Simulation summary

r²SCAN with semicore states run on amorphous ternary oxide containing indium and zinc in a mole ratio of 5 to 1, In atom (bonded to 6 O at 2.07 to 2.51 Å), quenched, defect-free, sample ID 6 (remark: such values missed their lab check, which had only other elements; a learned potential made the glass) finished: C_Q(¹¹⁵In) = -244 MHz
LAK on r²SCAN geometries run on am-In2O3, In atom (bonded to 6 O at 2.11 to 2.58 Å), quenched, defect-free, sample ID 5 (remark: such values missed their lab check, which had only other elements; a learned potential made the glass) finished: C_Q(¹¹⁵In) = 214 MHz
LAK on r²SCAN geometries run on amorphous ternary oxide containing indium and gallium in a mole ratio of 2 to 1, In atom (bonded to 5 O; 3.21 Å from the defect) at interstitial H (charge -1; as H on metal; nearest metals Ga at 1.7 Å, In at 1.9 Å, In at 2.9 Å, In at 3.2 Å and Ga at 3.6 Å) (remark: such values missed their lab check, which had only other elements; a learned potential made the glass; usually not the lowest form at this charge) finished: C_Q(¹¹⁵In) = 265 MHz
LAK on r²SCAN geometries run on amorphous mixed oxide of indium, gallium and zinc in the atomic proportions 3:1:1, In atom (bonded to 6 O; 3.67 Å from the defect) at an O vacancy holding two H (charge 0; as two H on metals; the missing O was bonded to 4 In; nearest metals In at 2.1 Å, In at 2.2 Å, In at 2.4 Å, In at 2.6 Å and In at 3.8 Å) (remark: such values missed their lab check, which had only other elements; a learned potential made the glass; the structure isn't a minimum in HSE06) finished: C_Q(¹¹⁵In) = -204 MHz
LAK on r²SCAN geometries run on amorphous In-Ga oxide (In:Ga = 3:1), In atom (bonded to 5 O; 3.55 Å from the defect) at interstitial H (charge -1; as a hydroxyl; nearest metals In at 2.5 Å, In at 2.6 Å, In at 2.8 Å, In at 3.0 Å and In at 3.3 Å) (remark: such values missed their lab check, which had only other elements; a learned potential made the glass; it may ionize in a larger cell; metals trap two of the electrons, and in HSE06 such forms are almost never as stable as charge +1) finished: C_Q(¹¹⁵In) = -251 MHz
HSE06 on r²SCAN geometries run on amorphous In-Ga-Zn oxide (In:Ga:Zn = 2:3:1), In atom (bonded to 6 O; 3.92 Å from the defect) at an O vacancy with one H 2.9 Å away (charge -1; as H on metal; the missing O was bonded to 2 In and 2 Ga; the metals nearest to the vacant site are Zn at 0.9 Å, In at 2.2 Å, In at 2.4 Å, Ga at 2.6 Å and Zn at 3.4 Å) (remark: such values missed their lab check, which had only other elements; a learned potential made the glass; metals trap two of the electrons, and in HSE06 such forms are almost never as stable as charge +1) finished: C_Q(¹¹⁵In) = -142 MHz
HSE06 on r²SCAN geometries run on amorphous ternary oxide containing indium and zinc in a mole ratio of 2 to 1, In atom (bonded to 5 O; to 6 O without the defect; 3.92 Å from the defect) at an O vacancy holding one H (charge +1; as H on metal; the missing O was bonded to 3 In and 1 Zn; nearest metals In at 1.9 Å, In at 2.3 Å, In at 2.3 Å, Zn at 2.7 Å and In at 3.3 Å) (remark: such values missed their lab check, which had only other elements; a learned potential made the glass) finished: C_Q(¹¹⁵In) = -298 MHz
r²SCAN run on amorphous In-Ga-Zn oxide (In:Ga:Zn = 3:2:1), In atom (bonded to 6 O; 3.89 Å from the defect) at an O vacancy (charge +2; the missing O was bonded to 1 Ga and 3 Zn; nearest metals Zn at 2.4 Å, Zn at 2.5 Å, Zn at 2.6 Å, Ga at 2.7 Å and In at 3.1 Å) (remark: such values missed their lab check, which had only other elements; a learned potential made the glass) finished: C_Q(¹¹⁵In) = 216 MHz, quadrupolar asymmetry parameter η_Q = 0.52
r²SCAN with semicore states run on amorphous ternary oxide containing indium and gallium in a mole ratio of 1 to 1, In atom (bonded to 6 O at 2.16 to 2.24 Å), quenched, defect-free, sample ID 6 (remark: such values missed their lab check, which had only other elements; a learned potential made the glass; the sign means little, as η is near 1) finished: C_Q(¹¹⁵In) = -95 MHz